1. N diffusion along the coincidence interface of Mo(110) with N-terminated TiN(111), commensurate 14:13 interface supercell, rotated 0.8°, TiN strained 0.2%/-2.7%: r2SCAN (remark: this method missed its lab check; an idealized interface) segregation energy relative to the most stable site in bulk Mo (negative = favourable) -1.87 eV